Computed values

alpha-alumina [#167], F_O–Ca_Al, charge +1, spin 1/2, about C1 symmetry, nucleus: F with 2 Al at 1.83 to 1.99 Å and 1 Ca at 2.10 Å, part of the defect, 5.73 Å from the atom with the most spin by hybrid DFT (HSE06) (remark: in a test radical the isotropic part was over 25% off the all-electron value) -> isotropic part of the fluorine-19 hyperfine coupling -0.81 MHz, anisotropic hf coupling A_aniso of ¹⁹F (A∥ = A_iso + 2A_aniso) 0.88 MHz
baddeleyite-type hafnium oxide, Sc_Hf–F_O, charge -1, spin 1/2, on the O site with 3 Hf at a mean 2.08 Å, about C1 symmetry, nucleus: F with 1 Sc at 2.19 Å and 2 Hf at 2.19 to 2.23 Å, part of the defect, 2.19 Å from the atom with the most spin by DD-PBE0 on HSE06 geometries -> isotropic part of the fluorine-19 hyperfine coupling 12.1 MHz, anisotropic hf coupling A_aniso of ¹⁹F (A∥ = A_iso + 2A_aniso) 6.15 MHz, spin density integrated over the atom's Voronoi cell 0.010 electrons
rock-salt magnesium oxide, H_i–F_O, charge +1, spin 1/2, about C3v symmetry, nucleus: F with 1 H at 1.98 Å and 3 Mg at 2.05 Å, part of the defect, 1.98 Å from the atom with the most spin by r2SCAN on HSE06 geometries (remark: this charge is never the stable one; in a test radical the isotropic part was over 25% off the all-electron value) -> isotropic part of the fluorine-19 hyperfine coupling 552 MHz, anisotropic hf coupling A_aniso of ¹⁹F (A∥ = A_iso + 2A_aniso) 92.1 MHz